Computed values

Calculations on SnGeS3 (P21/c) with DFT-LDA (remark: doubtful: it includes the strain energy of another functional's geometry) yield an enthalpy of formation of -0.57 eV/atom.

Calculations on TaWN2 (Pc) with TM (remark: doubtful: it includes the strain energy of another functional's geometry) yield an enthalpy of formation of -0.71 eV/atom.

With DFT (PBEsol), we obtain for InGa4As2Sb3 (I-4m2) an enthalpy of formation of -0.14 eV/atom.

Calculations on Pt6In8Si (R-3) with HSE06 hybrid DFT yield an enthalpy of formation of -0.64 eV/atom.

With PET-OMat-S (machine-learned potential), we obtain for potassium manganese chloride (KMnCl3) (P4/mbm) (remark: not the ground state) an enthalpy of formation of -1.62 eV/atom. In experiments on KMnCl3 (phase not stated), the formation enthalpy is -223.4 kcal/mol, or -1.938 eV/atom (298 K, solution calorimetry).

With r2SCAN meta-GGA, we obtain for SrTiIr (P4/nmm) an enthalpy of formation of -0.60 eV/atom.

Calculations on V2NbTa2C5 (I4/mmm) with r2SCAN meta-GGA yield an enthalpy of formation of -0.63 eV/atom.

Calculations on Nb4W3Mo2 (P-3m1) with HSE06 hybrid DFT (remark: doubtful: it includes the strain energy of another functional's geometry) yield an enthalpy of formation of -0.10 eV/atom.